According to ωB97M-V/SMD//B3LYP-D4 with no outer waters, aqueous [PO2(OH)2]⁻ (tetrahedral, singlet) has a P–O(oxo) WBI of 1.10 and a Wiberg bond index (WBI) between P and the hydroxo ligand of 0.70.

According to ωB97M-V/SMD//B3LYP-D4 with no outer waters, [PO₄]3- in aqueous media (tetrahedral, singlet) has a P–O(oxo) WBI of 0.92.